formula  symmetry  system  functional  remark  result
HfPdAg  I4mm  +0.5% strain applied along the [110] axis  optPBE-vdW  -  average volume per atom 18.1 Å³/atom
NaGeP  R3m  -  PBEsol+SOC  -  calculated bandgap 0.48 eV
PdIn  Pnma  -  DFT (r2SCAN)  -  D(E) averaged from about 0.4 eV below to about 0.4 eV above EF 0.366 states/eV per atom
Mg3In2Si3  Immm  -  WC  -  D(E) averaged from about 0.2 eV below to about 0.2 eV above EF 0.363 states/eV per atom
willemite-II silicon nitride  I4̄3d  +1% (001) biaxial strain  MACE-MPA-0+D3(BJ) (machine-learned potential)  -  strain energy Es 2.227 meV atom⁻¹; average of the two in-plane principal stresses (tension taken as positive) 3.754 GPa
CsB3S5  P1  -1.5% uniaxial strain along [100]  r2SCAN+D3(BJ)  -  calculated smallest valence-to-conduction band gap at the same k-point 2.847 eV
KMnVF₆  P312  (0001) in-plane biaxial strain of -3%, no out-of-plane cell relaxation  hybrid DFT (HSE06)  -  average nearest-neighbour interatomic distance 2.030 Å; minimum first-shell coordination distance d_min of F 1.937 Å; d_max from F to its first coordination shell 2.103 Å
Hf₅Se₄  I4/m  -  LDA (VWN)  -  D(E) averaged from about 0.2 eV below to about 0.2 eV above EF 0.481 states/eV per atom
IrSeF  P3m1  using the IrSF cell parameters  HSE06+D3  -  calculated smallest valence-to-conduction band gap at the same k-point 3.039 eV; arithmetic mean of the Voigt and Reuss shear moduli 32.00 GPa; aggregate Young's modulus Y (VRH) 83.98 GPa; elastic stiffness constant C11 199.6 GPa; elastic stiffness constant C12 79.58 GPa; elastic stiffness constant C13 45.83 GPa
NiGeO₃  R3̄  R3̄ chemical order, 62% hetero-pairs  DFT-PBEsol  not the ground state  average volume per atom 9.7 Å³/atom
MnGa2Al6  P-62m  -  MACE-MPA-0 (machine-learned potential)  -  min. optical phonon freq. at Γ (imag. as negative) 91.43 cm-1
anti-K2NiF4-type Ca₄Bi₂O  -  +4.5% (100) biaxial strain  PET-OMat-S (machine-learned potential)  -  strain energy Es 27.80 meV atom⁻¹; average of the two in-plane principal stresses (tension taken as positive) 3.401 GPa
InGa₄Al₂P₇  R3m  -  SevenNet-0 (machine-learned potential)  -  elastic stiffness constant C44 25.17 GPa; Poisson's ratio νH in the Hill approximation 0.326; empirically predicted hardness HV 4.330 GPa; longitudinal wave velocity of the polycrystalline aggregate 5.512 km/s; shear sound speed (polycrystalline) 2.803 km/s; Debye temperature from elastic wave velocities 335.8 K
VCoGe₂  P4/nmm  +0.5% (001) biaxial strain  MS1  -  D(E) averaged from about 0.2 eV below to about 0.2 eV above EF 0.649 states/eV per atom
Y₂AsBi  P4/mmm  using the Y₂AsSb cell parameters  DFT (r2SCAN)  -  D(E) averaged from about 0.2 eV below to about 0.2 eV above EF 0.084 states/eV per atom
ScV₂  P6/mmm  -  SevenNet-l3i5 (machine-learned potential)  without LO-TO splitting  highest optical phonon frequency at Γ 205 cm-1
Ge3TeSSe4  P3m1  on the lattice of Pt3TeSSe4  r2SCAN+D3(BJ)  -  average nearest-neighbour interatomic distance 2.596 Å; average of the 6 shortest interatomic distances from the Ge site 2.607 Å
Ag₇Cd  Fmmm  using the Ag₇In cell parameters  DFT-PBEsol  -  B0 106 GPa
GaBN₂  Aem2  using the AlBN₂ cell parameters  r2SCAN+rVV10  doubtful  effective mass of electrons 0.72 m_e
Cu₂ZnGeTe₄  Ama2  -  HSE12s  -  D(E) averaged from about 0.4 eV below to about 0.4 eV above EF 0.238 states/eV per atom
Sc₃In₃WO₁₂  R3  -  DFT (r2SCAN)  doubtful  effective mass of electrons 2.90 m_e
Fe₆C₃N₂  R3̄m  6 GPa  PBEsol+DMFT  -  maximum long-time d-shell magnetic moment in the paramagnetic phase 0.475 μB; largest instantaneous d-shell magnetic moment 1.896 μB; quasiparticle mass enhancement 1/Z 1.550
AuAlOSe  P4/nmm  -  OFR2  -  D(E) averaged from about 0.2 eV below to about 0.2 eV above EF 0.189 states/eV per atom
MnRh₂TeO₈  P2/m  -  MACE-MPA-0 (machine-learned potential)  doubtful  average volume per atom 11.5 Å³/atom